- the reaction Rh(EtCp)(chd)* → Rh(chd)* + (EtCp)* on Rh(211) precovered with 7.9 O per nm², 1.78 nm² cell, chd: 1,3-cyclohexadiene: harmonic transition-state theory on r2SCAN+rVV10//rev-vdW-DF2 (remark: the same calculation in rev-vdW-DF2 missed its lab check on clean surfaces' barriers; a lower path may have been missed; the slab's lower magnetic state isn't used; may be too fast, as any rise to the separated fragments isn't counted) log10 of the reaction probability per collision from the gas (300 °C, if the layer doesn't block it) 0.0
- HCOOH* → COOH* + H* step on the (10-15) facet of Ru precovered with 2.2 TMM per nm², 1.35 nm² cell, tmm: trimethylenemethane: harmonic transition-state theory on rev-vdW-DF2 (remark: this method missed its lab check on clean surfaces' barriers; the layer has a lower arrangement that the search missed; the barrier may be too high, as the path starts above the reactants' lowest state; counts from the reactant's rearranged layer; the top may be too high, as its layer is in a higher form than the reactant's; the search may have missed a lower arrangement of the layer; any barrier to entering the layer is left out) log10 of the reaction probability per collision from the gas (300 °C, if the layer doesn't block it) 0.0
- transfer of an H atom from adsorbed Mo((CH3)3CN)2(N(CH3)2)2 to the Mo(110) surface, giving Mo((CH3)3CN)2(CH3NCH2)(N(CH3)2)* + H*, with 14.3 Si atoms per nm² already adsorbed, 1.75 nm² cell: harmonic transition-state theory on optB88-vdW//rev-vdW-DF2 (remark: the same calculation in rev-vdW-DF2 missed its lab check on clean surfaces' barriers) log10 of the reaction probability per collision from the gas (300 °C) -6.4
- reaction Ir(cod)(Cp)* → Ir(Cp)* + cod* on Ir(111) precovered with 7.4 O per nm², 1.61 nm² cell, cod: 1,5-cyclooctadiene: harmonic transition-state theory on RPBE//rev-vdW-DF2 (remark: any barrier to entering the layer is left out; DFT didn't follow the whole path; may be too fast, as any rise to the separated fragments isn't counted) log10 of the reaction probability per collision from the gas (300 °C, if the layer doesn't block it) -18.5